First-principles data

According to PBE0-D3(BJ)//ωB97X-D3(BJ), gaseous RuMeF3 (name: trifluoro(methyl)ruthenium) (remark: a ground state's spin is unsure) has a singlet–triplet electronic energy gap (E_S − E_T) of 0.19 eV.

At the r2SCAN-D4//ωB97X-D3(BJ) level, gaseous NbO⁻ (triplet, anion of: niobium monoxide) (remark: the singlet is spin-contaminated, so the true gap is probably about twice this) shows a singlet–triplet electronic energy gap (E_S − E_T) of 0.12 eV.

At the B2GP-PLYP-D3(BJ)//ωB97X-D3(BJ) level, gaseous Mo(PF3)2 (name: bis(trifluorophosphine)molybdenum) (remark: a ground state's spin is unsure) shows a singlet–triplet electronic energy gap (E_S − E_T) of 0.05 eV.

According to ωB97M-V//ωB97X-D3(BJ), gaseous Pd(OH)⁺ (triplet, cation of: hydroxopalladium) (remark: the singlet is spin-contaminated, so the true gap is probably about twice this) has a singlet–triplet electronic energy gap (E_S − E_T) of 0.21 eV.